DFT results

Crystal & Space group & System & measured & Theory & Remark & Calculated band gap [eV] \\
\hline
CoB & I41/amd & (110) surface, 4.1 Å film & bulk CoB (Pnma): band gap = 0 eV (a metal, no gap) & HSE06 & - & 0.00 \\
Pd$_{6}$MnMg & I4mm, No. 107 & (100)-oriented surface, 7.8 Å thick film & - & AM05 & - & 0.00 \\
BiMnCsCl$_{6}$ & P312, No. 149 & (11-20)-oriented surface, 13.7 Å thick film & - & HSE06 & - & 4.17 \\
CaFeNiAs2 & I-4m2 & - & - & HSE06 & not the ground state & 0.00 \\